Computed values

an O vacancy with added 2 F near the interface of SiO2 on Si0.5Ge0.5(001) strained to Si (0.3 Å deep in Si$_{0.5}$Ge$_{0.5}$, measured from interface 1) was studied in r2SCAN (remark: one site in one model; not checked against measurements), where its passivation reaction energy E$_{r}$ (products minus reactants) using F$_{2}$ molecules as the reference, with the Fermi level halfway between the Si$_{0.5}$Ge$_{0.5}$ band edges equals -8.29 eV and its passivation reaction energy (negative if exothermic) from 2 HF, releasing H2 (Fermi level at mid-gap of Si0.5Ge0.5) equals -2.65 eV.